DFT results

cubic Ti4Co7Ge6 (Im-3m), neutral O_i, simulation box of 34 atoms
functional: r2SCAN meta-GGA
largest host-atom relaxation distance: 0.198 Å

ZrB2, (10-11) film, about 13 Å thick, with Hf for the outermost Zr
functional: HSE06 hybrid DFT
N(E) within ~0.2 eV of EF: 0.150 states/eV per atom